DFT results

formula & case & theory & remark & O 1s XPS binding energy shift (initial-state approximation) referenced to the mean of all O sites in the defect-free film [eV] & O 1s binding energy shift without final-state effects, relative to the same atom in the absence of the defect [eV] \\
\hline
Ga-Zn-O in the amorphous phase (Ga:Zn at. ratio 5:1) & O atom (of a hydroxyl; neighbours Ga at 1.84 Å (which has 4 O), Zn at 2.08 Å (4 O); H at 0.981 Å; 0.98 Å from the defect) at interstitial H (charge +1; as a hydroxyl; nearest metals Ga at 2.4 Å, Zn at 2.5 Å, Ga at 3.0 Å, Ga at 3.1 Å and Ga at 3.2 Å) & r2SCAN meta-GGA & not checked against measurements; a learned potential made the glass; without the cell's charged background, about 0.2 eV higher per unit of positive charge; with the core hole its sign may differ & 1.09 & 1.50 \\
InGaZnO$_{4}$ in a low-density amorphous state at 4.75 g/cm³ & O atom (bonded to 1 In, 1 Ga and 1 Zn; to 2 In, 1 Ga and 1 Zn without the defect; 2.19 Å from the defect) at an O vacancy (charge +2; the missing O was bonded to 1 In, 1 Ga and 2 Zn; nearest metals Zn at 1.9 Å, Ga at 2.2 Å, In at 2.6 Å, Zn at 2.7 Å and Zn at 3.0 Å) & r2SCAN meta-GGA & not checked against measurements; a learned potential made the glass; includes a lasting rearrangement of the glass; without the cell's charged background, about 0.2 eV higher per unit of positive charge; with the core hole its sign may differ & -0.23 & 0.02 \\
In-Ga-O in the amorphous phase (In:Ga at. ratio 1:5) & O atom (bonded to 3 Ga; 3.78 Å from the defect) at an O vacancy (charge +2; the missing O was bonded to 3 Ga; nearest metals Ga at 1.4 Å, Ga at 2.2 Å, Ga at 2.4 Å, Ga at 3.4 Å and Ga at 3.5 Å) & r2SCAN meta-GGA & not checked against measurements; a learned potential made the glass; the structure isn't a minimum in HSE06; includes a lasting rearrangement of the glass; without the cell's charged background, about 0.2 eV higher per unit of positive charge; with the core hole its sign may differ & 0.10 & -0.45 \\
amorphous In-Ga-Zn-O (In:Ga:Zn = 1:3:6) & O atom (bonded to 1 In, 1 Ga and 1 Zn; 2.93 Å from the defect) at an O vacancy (charge 0; the missing O was bonded to 2 Ga and 1 Zn; nearest metals Ga at 1.5 Å, Ga at 1.6 Å, Zn at 2.4 Å, Ga at 3.3 Å and Zn at 3.5 Å) & r2SCAN meta-GGA & not checked against measurements; a learned potential made the glass; with the core hole its sign may differ & -0.24 & -0.04 \\